When a Si dangling bond with mixed back-bonding (two C, one N) near nitrided-SiO2-covered 4H-SiC(11-20) (0.6 Å into the 4H-SiC from interface 2, total charge -1, reaction: Si-H → H in one of that atom's back bonds) is calculated with r2SCAN (remark: one path at one site in one model; the bonds that change differ from those named; only H's modes are counted; the same calculation in HSE06 missed its lab check), the ΔE_ZPE‡ (forward, H) is -0.078 eV, the zero-point energy contribution to the forward reaction barrier for deuterium is -0.055 eV, the ΔZPE of the reverse barrier with hydrogen is -0.092 eV, the zero-point energy correction to the reverse barrier for deuterium is -0.065 eV, the ZPE correction to ΔE_rxn with ordinary hydrogen (protium) is 0.014 eV and the difference in zero-point energy between products and reactants, with deuterium is 0.010 eV.